We ran PBEsol on PuCo2B2 (I4/mmm, tetragonal) and found that its rigidity modulus is 111 GPa and its Young's modulus E is 265 GPa. When alpha-ThC2 (C2/c) is calculated with r2SCAN+rVV10, the mass per unit volume is 9.14 g/cm³, the decomposition energy ΔEd (compound minus competing phases) is -66 meV atom⁻¹, the cohesion energy is 7.66 eV per atom and the DOS at the Fermi level is 0.33 per eV per atom. Measurements on ThC2 (C2/c) find a density of 8.96 g/cm³ (monoclinic) and a cohesive energy of 7.35 eV per atom (monoclinic, atomization energy from thermochemical data at 298 K).